Ba4SrRu3O12 (P63mc) / r²SCAN / net magnetization: 0.079 T
CaGdNi₂Al₄ (Amm2) / r²SCAN / net magnetization: 0.61 T / spin polarization ratio at the Fermi level: -5 %